[r2SCAN+rVV10] initially bare GaAs(110), after adsorbing 0.7 HBr per nm², 1.35 nm² cell (remark: from a provisional projection): mean H-As ICOHP for added hydrogen bonded to 1 As = -6.02 eV, mean H-As bond order (ICOBI) for added H bonded to 1 As = 0.95